compound & space group & case & method & E$_{vac}$ − E$_{CBM}$ [eV] \\
\hline
(010) triclinic C$_{16}$H$_{12}$CdN$_{10}$S$_{2}$ surface & P-1, #2 & N termination above C and S, from the bulk band edges & r2SCAN+rVV10 & 3.81 \\